First-principles data

Formula & Symmetry & Case & Theory & Remark & Net spin moment of the cell [μB] & Largest spin moment on one atom [μB] \\
\hline
InGa3Te4 & P3m1 & Cl substituting for Te (site 2 of 4), 25% Cl & PBE+D3(BJ) & doubtful: the moment doesn't fit the electron count, so bands are partly filled on this k-mesh & 0.735 & 0.134 \\
geikielite (magnesium metatitanate) & #148 & point defect $\mathrm{Li_{Mg}}$, 1 in 8 & GGA-PBE & - & 1 & 0.067 \\
rock-salt strontia & #225 & point defect $\mathrm{P_{O}}$, 1 in 16 & DFT-LDA & - & 1 & 0.450 \\
Mo2S2SeTe & P3m1 & Bi substituting for Se (site 1 of 2), 1 in 6 & r2SCAN+rVV10 & doubtful & 0.500 & 0.086 \\
trigonal cesium lithium sulfide (CsLi$_3$S$_2$) & #164 & point defect $\mathrm{As_{S}}$, 1 in 12 & GGA-PBE & - & 1 & 0.269 \\
fergusonite YNbO4 & C2/c & neutral Y vacancy, 24-atom cell & r²SCAN & - & 3.002 & 0.478 \\
hexagonal Ge$_3$Si$_3$N$_8$ & #174 & point defect $\mathrm{O_{N}}$ (next to 3 Ge), 1 in 16 & DFT-LDA & doubtful & 0.000 & 0.000 \\
tetragonal hafnium titanate & #119 & point defect $\mathrm{Bi_{Ti}}$, 1 in 5 & WC & - & 1 & 0.156 \\
trigonal ZnI$_2$O$_6$ & #143 & neutral point defect $\mathrm{V_{I}}$ (site 2 of 2), 27-atom cell & PBE+D4 & - & 0.978 & 0.089 \\
6H-carborundum & #186 & point defect $\mathrm{Sb_{Si}}$ (site 1 of 3), 16.7% Sb & GGA-PBE & - & 1 & 0.365 \\
cubic sodium strontium indium phosphide (NaSrIn$_3$P$_4$) & #215 & neutral point defect $\mathrm{V_{In}}$, 36-atom cell & GGA-PBE & - & 3.001 & 0.192 \\
beta-trisilicon tetranitride & #176 & neutral point defect $\mathrm{V_{Si}}$, 28-atom cell & GGA-PBEsol & doubtful: the moment doesn't fit the electron count, so bands are partly filled on this k-mesh & 3.696 & 0.651 \\